Calculated properties

1. surface reaction Al(CH3)F_ads → AlF_ads + CH3_ads over Mo(110): RPBE//rev-vdW-DF2 (remark: no saddle, as the path falls straight to the products) ΔE_max of the proposed path vs. adsorbed reactant 0.26 eV